DFT results

Zr$_3$N$_2$ (space group C2/m), titanium atom occupying a zirconium lattice site (site 1 of 2), 1-in-21 replacement by DFT-HSE06 => density of states within about 0.4 eV of the Fermi level 0.347 states/eV per atom